At the r²SCAN-D4//ωB97X-D3(BJ) level, gaseous RuCpMe (name: (cyclopentadienyl)(methyl)ruthenium) (remark: not checked against measurements; an electronic state is unsure) shows an electron affinity at the fixed neutral geometry of 0.28 eV.

At the PBE0-D3(BJ)//ωB97X-D3(BJ) level, gaseous Cu(NH2)(acac) (name: (acetylacetonato)(amido)copper) (remark: not checked against measurements; the double hybrid and the other functionals disagree) shows an electron affinity at the fixed neutral geometry of 0.66 eV, an adiabatic electron affinity of 1.34 eV and a vertical electron detachment energy of the anion of 2.30 eV.

According to r²SCAN-D4//ωB97X-D3(BJ), gaseous ScI2 (name: scandium diiodide) (remark: not checked against measurements; not a one-electron transition, so may not be a spectrum's first strong band; probably a little low, as the bonds to iodine come out too short) has an electron affinity at the fixed neutral geometry of 1.72 eV and a vertical electron detachment energy of the anion of 1.74 eV.

At the ωB97M-V//ωB97X-D3(BJ) level, gaseous IrI(CO)2 (name: dicarbonyliodoiridium) (remark: not checked against measurements; probably a little low, as the bonds to iodine come out too short) shows an electron affinity at the fixed neutral geometry of 1.81 eV and a vertical electron detachment energy of the anion of 2.66 eV.

At the B2GP-PLYP-D3(BJ)//ωB97X-D3(BJ) level, gaseous SiFI3 (name: fluorotriiodosilane) (remark: not checked against measurements) shows an electron affinity at the fixed neutral geometry of 0.41 eV, an adiabatic electron affinity of 1.55 eV and a vertical electron detachment energy of the anion of 2.59 eV.

At the ωB97M-V//ωB97X-D3(BJ) level, gaseous MoI5 (name: molybdenum pentaiodide) (remark: not checked against measurements; unsure, as CCSD(T) disagrees; probably a little low, as the bonds to iodine come out too short) shows an electron affinity at the fixed neutral geometry of 3.73 eV and a vertical electron detachment energy of the anion of 4.34 eV.

At the CCSD(T)//ωB97X-D3(BJ) level, gaseous Co(CO)3 (name: tricarbonylcobalt) (remark: not checked against measurements; a large triples correction; spin-contaminated) shows an electron affinity at the fixed neutral geometry of 1.80 eV, an adiabatic electron affinity of 2.22 eV and a vertical electron detachment energy of the anion of 2.51 eV.

At the PBE0-D3(BJ)//ωB97X-D3(BJ) level, gaseous NbI5 (name: niobium pentaiodide) (remark: not checked against measurements; probably a little low, as the bonds to iodine come out too short) shows an electron affinity at the fixed neutral geometry of 3.19 eV and a vertical electron detachment energy of the anion of 3.40 eV.

At the r²SCAN-D4//ωB97X-D3(BJ) level, gaseous WOI (name: iodooxotungsten) (remark: not checked against measurements; probably a little low, as the bonds to iodine come out too short) shows an electron affinity at the fixed neutral geometry of 1.50 eV.

According to B2GP-PLYP-D3(BJ)//ωB97X-D3(BJ), gaseous TiCpMe (name: (cyclopentadienyl)(methyl)titanium) (remark: not checked against measurements; an electronic state is unsure) has an electron affinity at the fixed neutral geometry of -0.29 eV.

According to B2GP-PLYP-D3(BJ)//ωB97X-D3(BJ), gaseous OsOCl (name: chlorooxoosmium) (remark: not checked against measurements; spin-contaminated) has an electron affinity at the fixed neutral geometry of 1.89 eV.

At the r²SCAN-D4//ωB97X-D3(BJ) level, gaseous GeBr2I (name: dibromoiodogermyl radical) (remark: not checked against measurements; probably a little low, as the bonds to iodine come out too short) shows an electron affinity at the fixed neutral geometry of 2.88 eV and a vertical electron detachment energy of the anion of 4.03 eV.

At the B2GP-PLYP-D3(BJ)//ωB97X-D3(BJ) level, gaseous SnOI2 (name: diiodooxotin) (remark: not checked against measurements; probably a little low, as the bonds to iodine come out too short) shows an electron affinity at the fixed neutral geometry of 1.72 eV and a vertical electron detachment energy of the anion of 3.87 eV.

According to PBE0-D3(BJ)//ωB97X-D3(BJ), gaseous BHBr2 (name: dibromoborane) (remark: not checked against measurements) has an electron affinity at the fixed neutral geometry of 0.26 eV, an adiabatic electron affinity of 0.66 eV and a vertical electron detachment energy of the anion of 1.59 eV.

According to PBE0-D3(BJ)//ωB97X-D3(BJ), gaseous TiCl2I (name: dichloroiodotitanium) (remark: not checked against measurements; probably a little low, as the bonds to iodine come out too short) has an electron affinity at the fixed neutral geometry of 1.87 eV and a vertical electron detachment energy of the anion of 2.61 eV.

At the B2GP-PLYP-D3(BJ)//ωB97X-D3(BJ) level, gaseous SnHI (name: hydridoiodotin) (remark: not checked against measurements; probably a little low, as the bonds to iodine come out too short) shows an electron affinity at the fixed neutral geometry of 1.34 eV and a vertical electron detachment energy of the anion of 1.55 eV.

At the CCSD(T)//ωB97X-D3(BJ) level, gaseous MoHF (name: fluorohydridomolybdenum) (remark: not checked against measurements; spin-contaminated) shows an electron affinity at the fixed neutral geometry of 0.72 eV.

At the B2GP-PLYP-D3(BJ)//ωB97X-D3(BJ) level, gaseous TaHCl (name: chlorohydridotantalum) (remark: not checked against measurements; a ground state's spin is unsure; spin-contaminated) shows an electron affinity at the fixed neutral geometry of 1.16 eV.

According to r²SCAN-D4//ωB97X-D3(BJ), gaseous RuO (name: ruthenium monoxide) (remark: not checked against measurements) has an electron affinity at the fixed neutral geometry of 1.25 eV, an adiabatic electron affinity of 1.26 eV and a vertical electron detachment energy of the anion of 1.26 eV.

At the CCSD(T)//ωB97X-D3(BJ) level, gaseous GaH2I (name: dihydridoiodogallium) (remark: not checked against measurements; probably a little low, as the bonds to iodine come out too short) shows an electron affinity at the fixed neutral geometry of 0.41 eV and a vertical electron detachment energy of the anion of 1.82 eV.

At the ωB97M-V//ωB97X-D3(BJ) level, gaseous VO(OMe)2 (name: dimethoxooxovanadium) (remark: not checked against measurements) shows an electron affinity at the fixed neutral geometry of 0.82 eV, an adiabatic electron affinity of 1.28 eV and a vertical electron detachment energy of the anion of 1.88 eV.

According to B2GP-PLYP-D3(BJ)//ωB97X-D3(BJ), gaseous MnMe(CO)3 (name: tricarbonyl(methyl)manganese) (remark: not checked against measurements; the double hybrid and the other functionals disagree; a ground state's spin is unsure; spin-contaminated) has an electron affinity at the fixed neutral geometry of 0.31 eV and an adiabatic electron affinity of 0.72 eV.

At the PBE0-D3(BJ)//ωB97X-D3(BJ) level, gaseous NiI (name: nickel monoiodide) (remark: not checked against measurements; probably a little low, as the bonds to iodine come out too short) shows an electron affinity at the fixed neutral geometry of 1.36 eV.

According to B2GP-PLYP-D3(BJ)//ωB97X-D3(BJ), gaseous RhI (name: rhodium monoiodide) (remark: not checked against measurements; spin-contaminated; probably a little low, as the bonds to iodine come out too short) has an electron affinity at the fixed neutral geometry of 1.59 eV.

At the CCSD(T)//ωB97X-D3(BJ) level, gaseous AuI2 (name: gold diiodide) (remark: not checked against measurements; includes a large, rough spin-orbit shift; probably a little low, as the bonds to iodine come out too short) shows an electron affinity at the fixed neutral geometry of 4.06 eV and a vertical electron detachment energy of the anion of 4.19 eV.

According to B2GP-PLYP-D3(BJ)//ωB97X-D3(BJ), gaseous NiBr2 (name: nickel dibromide) (remark: not checked against measurements; not a one-electron transition, so may not be a spectrum's first strong band) has an electron affinity at the fixed neutral geometry of 3.56 eV and a vertical electron detachment energy of the anion of 3.68 eV.

According to PBE0-D3(BJ)//ωB97X-D3(BJ), gaseous W(CO)(N2) (name: carbonyl(dinitrogen)tungsten) (remark: not checked against measurements; a ground state's spin is unsure; an electronic state is unsure; lacks the spin-orbit correction; not a one-electron transition, so may not be a spectrum's first strong band) has an electron affinity at the fixed neutral geometry of 1.14 eV.

At the B2GP-PLYP-D3(BJ)//ωB97X-D3(BJ) level, gaseous CoClBr2 (name: dibromochlorocobalt) (remark: not checked against measurements; not a one-electron transition, so may not be a spectrum's first strong band) shows an electron affinity at the fixed neutral geometry of 4.13 eV and a vertical electron detachment energy of the anion of 4.89 eV.

According to CCSD(T)//ωB97X-D3(BJ), gaseous Ti(SH)3 (name: tris(sulfanyl)titanium) (remark: not checked against measurements) has an electron affinity at the fixed neutral geometry of 1.34 eV, an adiabatic electron affinity of 1.75 eV and a vertical electron detachment energy of the anion of 2.12 eV.

At the CCSD(T)//ωB97X-D3(BJ) level, gaseous FeOBr2 (name: dibromooxoiron) (remark: not checked against measurements; spin-contaminated) shows an electron affinity at the fixed neutral geometry of 3.52 eV.

At the B2GP-PLYP-D3(BJ)//ωB97X-D3(BJ) level, gaseous IrS2 (name: iridium disulfide) (remark: not checked against measurements; lacks the spin-orbit correction) shows an electron affinity at the fixed neutral geometry of 2.75 eV.

At the CCSD(T)//ωB97X-D3(BJ) level, gaseous SiOF (name: fluorooxosilicon) (remark: not checked against measurements) shows an electron affinity at the fixed neutral geometry of 2.65 eV, an adiabatic electron affinity of 2.96 eV and a vertical electron detachment energy of the anion of 3.28 eV.